{"compound": "CdSnGeO2Br2", "space_group": "Cm", "method": "r2SCAN+rVV10", "hole mass (harmonic mean over directions) [m_e]": 1.176, "highest zone-centre vibration of the computed cell [cm⁻¹]": 521.0}
{"compound": "CdPbSSe", "space_group": "P3m1", "method": "GGA-PBEsol", "mean electronic relative permittivity": 7.883, "long-wavelength refractive index (mean over directions)": 2.808}